Simulation summary

With PBEsol ΔSCF on r²SCAN+rVV10 geometries, we obtain for a C atom (bonded to 3 H and C) of intact adsorbed acetic acid on bare zinc-blende ZnS(110) (areal coverage of 0.82 per square nanometer) (remark: its lab check passed, but had no case like this) a core-level C 1s binding energy (from the vacuum level of the adsorbate-free surface, calibrated to one measured line) of 291.06 eV.